Simulation summary

When CsCl-type CsBr in Pm-3m is calculated with MS2, the calculated energy gap is 5.20 eV. As measured, it has a band gap of 7.3 eV (CsCl type, mostly low-temperature values).